First-principles data

Within PBE, ErHf4Mn5Sn5 (R3m, No. 160) is found to have a volume of 21.5 Å³/atom. Within r2SCAN, ordered W0.375Mo0.625N (P3m1, No. 156) (+1.6% uniaxial strain along [0001]) is found to have a volume of 10.2 Å³/atom. GaBi (P63/mmc) was studied in PBE, where its bulk modulus equals 44 GPa. A 2D sheet of vanadium(IV) selenide was studied in SevenNet-l3i5 (machine-learned potential), where its mean in-plane Young's modulus of the sheet equals 42.92 N/m. Within LDA, ordered Mg0.5Zn0.5GeO3 (R3, No. 146) (-2.4% uniaxial strain along [11-20]) (remark: doubtful) is found to have a hole mass (harmonic mean over directions) of 2.101 m_e. AlH2F (P4/mmm, No. 123) was studied in PBEsol, where its lowest optical phonon at the zone centre (negative if imaginary) equals 220.8 cm⁻¹. Within r2SCAN, ordered Ta0.5Nb0.5Ru3 (P4/mmm, No. 123) is found to have a formation energy of -0.18 eV/atom. ordered ScIn0.5Ga0.5S3 (Cm, No. 8) (-1% biaxial strain in the (001) plane) was studied in LDA, where its hole mass (harmonic mean over directions) equals 0.614 m_e. Within r2SCAN+rVV10, SrHfCO (R3m) (-2.4% biaxial strain in the (0001) plane, other dimensions held) is found to have a calculated smallest direct gap of 0.960 eV. zincblende mercuric telluride was studied in PBE, where its lattice constant a equals 6.666 Å, its density equals 7.358 g/cm³ and its mean distance to the nearest neighbour equals 2.887 Å. Experimentally, it has a = 6.453 Å (zincblende, 300 K) and a density of 8.17 g/cm³. Within EAM (force field), WMo3 (P4/mmm) (+1.5% biaxial strain in the (001) plane) is found to have an energy relative to the unstrained cell of 11.46 meV/atom and a mean in-plane stress, positive in tension of 7.659 GPa. Within PBEsol, PdNiGe2 (Pmn21, No. 31) (-1.2% uniaxial strain along [010]) is found to have a longest distance from Ge to its first shell of neighbours of 2.880 Å and a mean transverse strain of 0.471 %.